a Si dangling bond (backed by three Si) with P in place of the Si near the interface of Al2O3 on Si(001) (0.6 Å into the Si from interface 2, the lower (001) face of Si against Al2O3) was studied in HISS (remark: one site in one model; not checked against measurements), where its passivation reaction energy (negative if exothermic) exchanging atoms with black P and Si (Fermi level at mid-gap of Si) equals -1.51 eV.